## ordered Cs0.5Rb0.5I0.5Br0.5 (Imm2)
HSE06 results
remark: doubtful: it includes the strain energy of another functional's geometry
energy relative to the composition-weighted average of CsRbBr2 and CsRbI2 in their P-6m2 forms: 9.139 meV atom⁻¹